Calculated properties

SNAS (Sr₃Al₃NbSi₂O₁₄) / HSE06 / computed energy band gap 5.73 eV
Ca₃YTi₄O₁₂ (Pm), (1 0 0) surface plane / r2SCAN+rVV10 / surface formation energy 1.55 J m-2
ZrMn₄Ga₄Al₄ (I4/mmm) / r2SCAN / net magnetic moment μ 0.80 Bohr magnetons per atom
VMo3 (Fm-3m) / r2SCAN / net magnetic moment μ 0.00 Bohr magnetons per atom
MgC2O4 (P21/c) / r2SCAN / r2SCAN Boltzmann-transport lattice thermal conductivity κl along the best-conducting direction at 300 K 11.03 W/mK
Sr₂Hf₇O₁₆ (R3̄) / HSE06 / high-frequency dielectric constant 4.00 / min ω_opt(Γ) 97 1/cm / highest zone-centre phonon wavenumber with the longitudinal-optical (LO) correction 794 1/cm
LiRuIn2 (Fm-3m) / PBEsol / net magnetic moment μ 0.00 Bohr magnetons per atom
Ag₂ZnSiO₄ (Pc), bands: hse06, direction: fastest, kelvin: 300, field: 100, length: 50, deformation: 1.83 / ensemble Monte Carlo (on r2SCAN's valleys corrected by HSE06, with an input set by hand) (remark: with an input chosen by hand) / peak drift velocity vp of electrons 2.00 10⁷ cm/s / field strength at which the electron drift velocity rises to 90% of its maximum 290 kV/cm / electron drift velocity at 100 kV/cm 0.84 10⁷ cm/s / average energy per electron in an electric field of 100 kV/cm 0.055 eV / transient electron drift velocity averaged over the initial 50 nm at 100 kV/cm 0.80 10⁷ cm/s / electron mobility parallel to the electric field (Monte Carlo) 110 cm²/(V s)
Y₂InSn₃ (Cmmm), (1 3 0) surface plane / r2SCAN / surface formation energy 0.80 J m-2
Sr₆Y₂Al₄O₁₅ (C2) / r2SCAN, quasi-harmonic to first order / r²SCAN orientation-averaged coefficient of linear thermal expansion at 300 K 10.3 ×10⁻⁶ K⁻¹ / r2SCAN average linear TEC in the range 300–1000 K 11.5 ×10⁻⁶ K⁻¹ / r2SCAN Grüneisen parameter γ at 300 K 1.38 / r2SCAN thermal pressure coefficient at 300 K 3.10 MPa/K
Li₂NiMn(PO₄)₂ (Pmc2₁) / r2SCAN+U / net magnetic moment μ 0.21 Bohr magnetons per atom
K₂Pt₃SnSe₆ (P3̄m1) / r2SCAN / computed energy band gap 1.59 eV